DFT results

compound  symmetry  theory  calculated band gap [eV]
aragonite-type LaBO$_3$  -  HSE06  6.7
CaBi2O4  C2/m  HSE06  2.9